formula & symmetry & case & functional & remark & highest phonon wavenumber at q = 0 (without LO–TO splitting) [cm⁻¹] \\
\hline
LaAuO & #129 & - & HISS & without LO-TO splitting & 457 \\
NiB & #194 & - & HISS & without LO-TO splitting & 1193 \\
wurtzite AlP & #186 & at 3 GPa & DFT-r2SCAN & without LO-TO splitting & 456 \\
Na$_{2}$MnSnSTe$_{3}$ & #8 & - & PET-OMat-S (machine-learned potential) & without LO-TO splitting & 277 \\
BeCdSeTe & Pmm2 & +0.5% biaxial strain in the (100) plane & DFT-PBEsol & without LO-TO splitting & 461 \\
Al$_{3}$Ni$_{2}$ & #71 & biaxially strained by -1% in the (100) plane & DFT-PBEsol & without LO-TO splitting & 382 \\
SBr & #41 & at 2 GPa & PET-OMat-S+D3(BJ) (machine-learned potential) & without LO-TO splitting & 547 \\
Ge$_{2}$Sn$_{2}$S$_{3}$Te & #38 & - & rVV10 & without LO-TO splitting & 278 \\